First-principles data

Q: What does TM give for PtIr2Cr3Zr6 (No. 65)?
A: The density of states within about 0.4 eV of the Fermi level is 0.726 states/eV per atom, the spin polarisation near the Fermi level is -48.24 % and the largest spin moment on one atom is 1.429 μB.